Computed values

Q: What does GGA-PBEsol give for monoclinic Ag2ZnSiO4 in No. 7?
A: The softest optical mode frequency at q = 0 (negative if unstable) is 39.56 cm⁻¹.

Q: What does HISS give for tetragonal Ag2CdSiSe4 in No. 121?
A: The computed smallest direct gap is 1.842 eV.

Q: What does GGA-PBEsol give for trigonal SrFe2O6 in No. 162 (remark: not the ground state)?
A: The bulk modulus B is 114 GPa.

Task: estimate the HISS result for tetragonal MgHfCu4Zn2 in No. 123.
Answer: computed VBM–CBM gap 0.00 eV

Q: What does GGA-PBEsol give for Hf2ZnC in P63/mmc?
A: The E_form is -0.57 eV per atom.

Q: What does DFT-LDA give for trigonal GaPbIO6 in No. 149?
A: The computed smallest direct gap is 1.923 eV.

Task: estimate the r²SCAN result for tetragonal ordered Hf0.5Zr0.5GeO4 in No. 119.
Answer: highest zone-center phonon frequency of the computed cell 915.0 cm⁻¹ and enthalpy of mixing ΔH_mix from the I41/amd end members ZrGeO4 and HfGeO4 0.221 meV/atom

Task: estimate the PET-OMat-S (machine-learned potential) result for cubic Nb2VW in No. 225.
Answer: V/N 16.6 A^3/atom

Q: What does GGA-PBEsol give for hexagonal TiCoGe in No. 194 (at the lattice parameters of MnCoGe) (remark: without LO-TO splitting)?
A: The ω_max(Γ) is 418 cm⁻¹.

Task: estimate the PET-MAD-S 1.6 (machine-learned potential) result for Li6Ag2B in Fm-3m.
Answer: E_form 0.24 eV per atom

Task: estimate the MACE-MPA-0 (machine-learned potential) result for orthorhombic Ga5N3O3 in No. 25.
Answer: bulk modulus B 96 GPa

Q: What does rVV10 give for rhombohedral CAl4Cl6O in No. 160?
A: The softest optical mode frequency at q = 0 (negative if unstable) is -87.19 cm⁻¹.

Q: What does GGA-PBEsol give for orthorhombic ZrIrRhNi in No. 47?
A: The E_form is -0.62 eV per atom.

Task: estimate the r²SCAN+D4 result for orthorhombic AuS2Cl in No. 20 (remark: without LO-TO splitting).
Answer: ω_max(Γ) 649 cm⁻¹

Task: estimate the HSE06+BSE result for tetragonal ZrO2 in No. 137.
Answer: RI at 589 nm (incl. excitons) 2.340
Experimentally, ZrO2 (tetragonal, P42/nmc) has a refractive index of 2.05 (film, visible region, approximate).

Task: estimate the r²SCAN+D3(BJ)-ATM result for orthorhombic Rb3CuI2 in No. 71 (+1.5% (001) biaxial strain, out-of-plane dimension fixed).
Answer: strain-induced change in total energy 1.551 meV/atom and mean in-plane stress σ∥ (positive = tensile) 0.338 GPa